Calculated properties

[r²SCAN+D3(BJ)] orthorhombic Al2Ga3P3Sb2 in No. 44, -3% biaxial strain parallel to (001): computed energy gap = 0.20 eV
[GW (G0W0 from r²SCAN)] triclinic ZnPSe2S in No. 2: computed energy gap = 2.79 eV
[r²SCAN] monoclinic Sn3CdZnO8 in No. 8, under uniaxial strain of +1.5% in the [010] direction, other dimensions fixed: computed energy gap = 1.84 eV
[HSEsol] hexagonal tantalum heminitride in No. 194, in the Re2N lattice: computed energy gap = 0.00 eV; vs observed: unstrained Ta2N (hexagonal, P63/mmc): band gap = 0 eV (metallic, no gap)